DFT results

Formula	Space group	Case	Theory	Remark	Result
α-GaN	-	Ga-site vacancy paired with substitutional Be on the Ga site, charge -2, spin 1, about C1 symmetry, nucleus: Ga with 4 N at 1.92 to 1.97 Å, 1.92 Å from the atom with the most spin	DD-PBE0 on HSE06 geometries	the sign means little, as η is near 1	⁶⁹Ga quadrupole coupling constant -13.9 MHz
β-Ga2O3	C2/m	Ti on Ga's site next to interstitial H, charge +1, spin 1/2, on the Ga site with 6 O at a mean 2.00 Å, about C1 symmetry, nucleus: Ga with 6 O at 1.93 to 2.09 Å, 3.04 Å from the atom with the most spin	PBEsol on HSE06 geometries	-	⁶⁹Ga quadrupole coupling constant 8.63 MHz; spin density integrated over the atom's Voronoi cell 0.015 electrons